Calculated properties

With LAK on r2SCAN geometries, we obtain for a Zn atom (bonded to 4 O at 1.86 to 2.03 Å) in a-GaZnO (Ga:Zn = 1:2) (pristine, quenched model 4) (remark: such values missed their lab check; a learned potential made the glass; the sign means little, as η is near 1) a zinc-67 quadrupolar coupling C_Q of 30.6 MHz.

Calculations on an In atom (with a share of the trapped electrons; neighbours O at 2.06, 2.21, 2.41 and 2.42 Å; nearest metal In at 2.85 Å; 2.13 Å from the defect) at an O vacancy with one H 2.1 Å away (charge -1; as H on metal; the missing O was bonded to 2 In, 1 Ga and 1 Zn; the metals nearest to the vacant site are In at 1.3 Å, In at 2.1 Å, Ga at 2.3 Å, Zn at 2.7 Å and Ga at 3.4 Å) in InGaZnO₄ (amorphous, quench rate = 3 K/ps) with LAK ΔSCF on r2SCAN geometries (remark: not checked against measurements; a learned potential made the glass; metals trap two of the electrons, and in HSE06 such forms are almost never as stable as charge +1; without the cell's charged background, about 0.2 eV higher per unit of positive charge) yield an In 3d binding energy relative to the average for indium in the defect-free film of -0.28 eV.

Calculations on F-43m ZnSe with [Al_Zn] = 1.4×10²¹ cm⁻³ (6.25% of Zn sites) (periodic neutral impurities, r2SCAN lattice of the undoped host, spin-orbit coupling neglected) with r2SCAN (remark: the same calculation in HSE06 missed its lab check) yield a calculated change in E_g with doping (host-like valence edge to host-like conduction edge) of 0.019 eV.

Calculations on the first intermediate in the aqueous cleavage of the Si-N bond of SiCl(OH)2-NHSiH3 (a cluster model of nitride with leftover Cl) by HF with H3PO4 (3 further explicit waters, etchant at 1 mol/L, its parts already together, associative path; at this point: adduct) with ωB97M-V/SMD//B3LYP-D4 yield a WBI of the Si–N bond to the leaving group of 0.71, an IAO-derived charge of the silicon center of 1.73 e and a net atomic charge of the leaving N from IAO population analysis of -1.15 e.

With r2SCAN, we obtain for an O atom (bonded to 3 In and 1 Ga; 3.12 Å from the defect) at interstitial H (charge +1; as a hydroxyl; nearest metals Ga at 2.4 Å, Ga at 2.5 Å, In at 2.6 Å, In at 2.6 Å and In at 2.7 Å) in a-InGaO (In:Ga = 1:1) (remark: not checked against measurements; a learned potential made the glass; without the cell's charged background, about 0.2 eV higher per unit of positive charge; with the core hole its sign may differ) an initial-state contribution to the O 1s binding energy shift from the average over O atoms in the defect-free film of 0.13 eV and an initial-state oxygen 1s core-electron binding energy minus that of the same atom without the defect of 0.09 eV.

Calculations on the reconstructed clean β-Si₃N₄(0001) surface after adsorption of 9.3 HF molecules per nm² (surface unit cell of 1.50 nm²) with r2SCAN+rVV10 (remark: a rebuilt layer, which a real surface needn't reach) yield an initial mean Bader charge on lifted surface Si with 3 bonds to added F of 3.07 e, a ⟨q_Bader⟩ after modification, lifted surface Si bonded to 3 added F of 3.34 e, a Si–N bond length before modification, averaged over the intact back bonds of raised surface Si bonded to 3 added F of 1.661 Å and a final mean length of the Si–N back bonds that survive modification, for surface Si lifted and bonded to 3 added F of 1.899 Å.

Calculations on an In atom (bonded to 4 O; to 5 O without the defect; 2.75 Å from the defect) at an O vacancy holding one H (charge +1; as H on metal; the missing O was bonded to 2 In and 2 Zn; nearest metals Zn at 1.9 Å, In at 2.3 Å, Zn at 2.6 Å, In at 2.7 Å and Zn at 3.1 Å) in a-InZnO (In:Zn = 1:2) with r2SCAN (remark: not checked against measurements; a learned potential made the glass; without the cell's charged background, about 0.2 eV higher per unit of positive charge; with the core hole its sign may differ) yield an initial-state contribution to the In 1s binding energy shift from the average over In atoms in the defect-free film of 0.30 eV and an initial-state indium 1s core-electron binding energy minus that of the same atom without the defect of 0.16 eV.

With r2SCAN with half a core hole, we obtain for an O atom (of a hydroxyl; neighbours Zn at 2.01 Å (which has 4 O), Zn at 2.14 Å (4 O), In at 2.49 Å (6 O); H at 0.976 Å; 0.98 Å from the defect) at interstitial H (charge +1; as a hydroxyl; nearest metals Zn at 2.4 Å, Zn at 2.4 Å, Zn at 2.6 Å, Zn at 2.6 Å and In at 2.7 Å) in a-InZnO (In:Zn = 1:5) (remark: such values missed their lab check; a learned potential made the glass) an O K-edge XAS onset shift vs. the same atom in the defect-free structure of 2.10 eV and a defect-induced shift of the same atom's O K-edge absorption centroid of 1.24 eV.

With r2SCAN with HSE06 band edges + a polaron self-interaction correction, we obtain for K at the Al position in ordered AlSb₀.₁₂₅As₀.₈₇₅ in F-43m, cubic (ordered alloy, 16e Wyckoff site, 4-fold As coordination, average bond length 2.48 Å) a ZPL (e⁻ capture at q = -1) of 0.33 eV, a lattice reorganization energy λ (e⁻ capture, initial q = -1) of 0.20 eV, a ⟨ħω⟩ (e⁻ capture, initial q = -1) of 34 meV, a lower-bound estimate of the Huang–Rhys parameter S for electron trapping in charge state -1 of 5.9 and a classical electron capture barrier ΔE_b (initial charge -1) of 0.02 eV.

Calculations on a gain peak (mostly the antisymmetric C-H stretch of CH3 bonded to In) in the infrared difference spectrum (after less before, reacting groups only, field normal to the surface, 20 cm-1 line width) of the step O-SiMe3* + InMe3 → O-InMe2* + SiMe4 (earlier: SiMe3(NMe2) binds at O-H and loses NMe2 as HNMe2) on OH-terminated α-cristobalite SiO₂(101) with 4.9 single Si-OH groups per nm² (1.6 nm² supercell) with r2SCAN+rVV10 (remark: not checked against measurements; the product may have lower forms) yield a per-cell gain in infrared absorption intensity, given as that of one equally tall line of 12 km/mol.

With r2SCAN+rVV10, we obtain for the removal of one surface atom as GeH(g) on Si₀.₅Ge₀.₅(100)-p(2×2) buckled dimers + 3.3 H/nm² (adsorbed on the bare surface) (surface unit cell of 1.23 nm²) (remark: not checked against measurements; an upper bound; one random arrangement of the alloy) a ΔE_removal at the most favorable site found, with any ligands drawn from the surface of 5.92 eV.

Calculations on pyridine adsorbed on bare Ag(111) (coverage 0.87 per nm², intact) with r2SCAN+rVV10 yield a substrate deformation energy E_def,sub of 0.02 eV, an E(adsorbate in adsorbed geometry) − E(relaxed free adsorbate) of 0.01 eV, an adsorbate-surface interaction energy E_int at the adsorbed geometry of -0.78 eV and an E_c^nl contribution to E_ads of -0.32 eV.

With PW6B95-D3(BJ)//ωB97X-D3(BJ), we obtain for the reactant complex of the gas-phase abstraction Ga(C2H5)3 + O → Ga(CH3CH)(C2H5)2 + OH (triplet) (remark: not checked against measurements) an enthalpy relative to the separated reactants at 298 K of -155.5 kJ/mol.

With PBEsol, we obtain for a lone Al adatom at a square-microfaceted A step on Zr(0001) (remark: the same calculation in r2SCAN+rVV10 missed its lab check on metal adatoms) an E_ad at the lower side of the step edge (isolated-atom reference, negative = stable) of -4.457 eV.

Calculations on the reaction Al(iPr-amd)I2* → Al(iPr-amd)I* + I* on Al/Cu-terminated θ-CuAl2(101) (iPr-amd: N,N'-diisopropylacetamidinate) with rev-vdW-DF2 (remark: this method puts whole depositions too far uphill) yield a surface reaction energy ΔE, each adsorbate in its own cell of -0.44 eV.

Calculations on an interstitial Rh atom in low-density a-SiO₂ (q = +1, mean over supercells) with HSE06 on r2SCAN geometries (remark: not checked against measurements; the glass is a bond-switching model) yield an energy barrier to migrate 10 Å from the most stable site of 0.50 eV.

Calculations on the reaction Si2H6* → 2 SiH3* on Ru/Si-terminated CsCl-type RuSi(110) precovered with 7.2 Cl per nm² (0.97 nm² surface supercell) with optB88-vdW//rev-vdW-DF2 (remark: not checked against measurements; the surface itself rearranges; the layer rearranges into a higher form than its reference, and a lower one may exist) yield a surface reaction energy ΔE, each adsorbate in its own cell of -0.07 eV.

Calculations on Hf at the Ga position in zinc-blende GaP in F-43m, cubic (spin-polarized, total moment 0 μB at charge state +1 and 1 μB at charge state 0) with r2SCAN (remark: such energies were too low in their lab check) yield a vertical emission energy for radiative capture of an electron by the defect in charge state +1 of 0.50 eV, a vertical photoionization energy for electron emission from charge state 0 of 0.66 eV, a vertical optical emission energy, defect to valence band, charge 0 before capture of 1.19 eV and an optical ionization energy (vertical) for hole detrapping from charge +1 of 1.35 eV.

Calculations on the reaction CO2* → CO* + O* on Si-terminated tetragonal MoSi2(112) precovered with 9.7 CO per nm² (1.24 nm² surface supercell) with RPBE//rev-vdW-DF2 (remark: the layer has a lower arrangement that the search missed; the surface itself rearranges; the layer rearranges into a higher form than its reference, and a lower one may exist; may include a further rebuilding of the surface) yield an E_TS − E(gas-phase reactant) of 1.77 eV and a transition-state energy relative to that on the clean surface, both referenced to the gas phase of 1.27 eV.

With r2SCAN with HSE06 band edges, we obtain for W at an interstitial site in m-ZrO₂ (under the most favourable growth conditions for the dopant, Δμ_W = 0 eV relative to the elemental phase) (remark: a lower state may be missing; not checked against measurements) a formation energy E_f of the defect with charge -1 for a Fermi level at the top of the valence band of 11.26 eV and a formation energy E_f of the defect with charge -2 for a Fermi level at the top of the valence band of 16.02 eV.

With r2SCAN, we obtain for Cl trapped at a vacancy of N in MoN in Pnma (Cl next to 6 Mo and 7 N) (remark: not checked against measurements; the small cell strains the interstitial, raising its energy) a binding energy of interstitial chlorine to the vacancy excluding ZPE (positive for attraction) of 4.21 eV and a ZPE-corrected binding energy of interstitial chlorine to the vacancy (positive for attraction) of 4.21 eV.

With PBEsol, we obtain for In impurity at the (11-22) symmetric tilt boundary with [1-100] tilt axis in hexagonal close-packed Ru (one solute per 0.95 nm² of boundary area) (remark: the same calculation in r2SCAN missed its lab check) a segregation energy at the most stable site, relative to a substitutional site in bulk Ru (negative = favorable segregation) of -0.62 eV.

With LAK on r2SCAN geometries, we obtain for an O atom (bonded to 3 Ga and 1 Zn at 1.87 to 2.49 Å) in amorphous Ga-Zn oxide (Ga:Zn = 5:1) (defect-free, quenched sample 8) (remark: such values missed their lab check; a learned potential made the glass) a ¹⁷O quadrupole coupling constant (C_Q) of 3.82 MHz.

With CCSD(T)//ωB97X-D3(BJ), we obtain for the gas-phase dissociative ionization e⁻ + GaF3(NCMe) → GaF3⁺ + MeCN + 2 e⁻ (NCMe: acetonitrile) (remark: not checked against measurements) a 0 K thermochemical limit for the reaction of 15.38 eV.

With RPBE//rev-vdW-DF2, we obtain for CH₃OH on CH₂CHCH₂/Ir(111) at a precoverage of 2.9 CH₂CHCH₂/nm² (1.03 nm² surface supercell) (remark: the same calculation in rev-vdW-DF2 missed its lab check on clean surfaces) an adsorbate binding energy (negative = attractive) of 0.11 eV.

Calculations on an O atom (bonded to 3 In at 2.06 to 2.22 Å) in amorphous-phase In₂O₃ (pristine, quenched model 7) with LAK on r2SCAN geometries (remark: such values missed their lab check; a learned potential made the glass) yield a ¹⁷O quadrupole coupling constant (C_Q) of -1.28 MHz.

Calculations on a single In adatom on Ta(100) with RPBE (remark: the same calculation in r2SCAN+rVV10 missed its lab check on barriers) yield an E_a for hopping along the fast-diffusion direction of 0.715 eV.

Calculations on one triplet O2 molecule in amorphous Sc2O3 (at one cell's bottleneck, in a ring of 4 Sc and 4 O atoms, centred 1.1 Å from the nearest atom of the undisturbed glass, closest contact O to Sc 2.21 Å, at the transition state) with r2SCAN+rVV10 (remark: a learned potential made the glass; bonds of the glass change; the search can miss sites where the gas takes an electron or reacts; for the intact gas, which may also react with the glass; the gas is partly an ion, which semilocal DFT favours; some of the gas's spin passes to the glass; one of the path's saddles is unconfirmed, so the barrier may be too low; a lower path may be missing) yield a QTAIM charge of the molecule of -0.55 e, a fraction of the free-molecule spin retained on the molecule of 0.69, a molecular bond length of 1.304 Å, a largest single-atom displacement of the glass network of 1.32 Å and a deformation energy of the glass of 2.39 eV.

Calculations on an O atom (bonded to 2 In and 2 Ga; 3.99 Å from the defect) at interstitial H (charge -1; as a hydroxyl; nearest metals In at 2.6 Å, In at 2.6 Å, In at 2.6 Å, Ga at 2.8 Å and In at 2.9 Å) in a-InGaO (In:Ga = 2:1) with r2SCAN (remark: such values missed their lab check; a learned potential made the glass; it may ionize in a larger cell; metals trap two of the electrons, and in HSE06 such forms are almost never as stable as charge +1) yield a ¹⁷O quadrupole coupling constant (C_Q) of 2.39 MHz and a η (EFG) of 0.66.

Calculations on a shorted capacitor of tetragonal (P4mm) BaTiO3 (001) between VN(001) electrodes (16 cation planes thick, ending in TiO2 below and BaO above, rock-salt VN strained to fit the film, abrupt single-domain model, polarized away from the top interface, planes counted from the interface that the polarization points away from) with r2SCAN+rVV10 (remark: not checked against measurements) yield a DOS(E_F) of cation plane 1 of 0.036 per eV per cation, a DOS(E_F) of cation plane 2 of 0.44 per eV per cation, a DOS(E_F) of cation plane 3 of 0.0060 per eV per cation, a DOS(E_F) of cation plane 4 of 0.53 per eV per cation, a DOS(E_F) of cation plane 5 of 0.0053 per eV per cation and a DOS(E_F) of cation plane 6 of 0.33 per eV per cation.

With HSE06, we obtain for a defect pair of Be at the Ga position and F at the O position in monoclinic Ga₂O₃ (charge +1, spin 1/2, on the Ga site with 4 O at a mean 1.84 Å and the O site with 3 Ga at a mean 1.91 Å, about C1 symmetry, nucleus: O with 3 Ga at 1.87 to 1.99 Å, 2.43 Å from the atom with the most spin) a ¹⁷O isotropic hyperfine coupling constant of -46.2 MHz, an anisotropic part b of the ¹⁷O hyperfine interaction (A∥ = a_iso + 2b) of -35.0 MHz, a ¹⁷O quadrupole coupling constant of 1.75 MHz, a quadrupole asymmetry parameter of 0.04, a net spin within the atom's Voronoi cell of 0.205 electrons and an integrated s spin density inside the atomic PAW sphere of 0.007 electrons.

With r2SCAN ΔSCF on HSE06 geometries, we obtain for an added O atom (bonded to 1 O at 1.45 Å and 1 Al at 1.81 Å with an angle of 96°; 4.1 Å into the amorphous Al2O3 from the interface) at interstitial O (charge 0; 4.1 Å into the amorphous Al2O3 from the interface) in a stack of orthorhombic Hf0.5Zr0.5O2(100) on amorphous Al2O3 (remark: atoms' shifts narrowly missed their lab check; one small model of the interface; the alloy is an ordered stand-in; a lower structure may be missing; includes this model's interface dipole) a ΔBE O 1s vs. the mean reference line in pristine orthorhombic Hf₀.₅Zr₀.₅O₂ of 2.29 eV.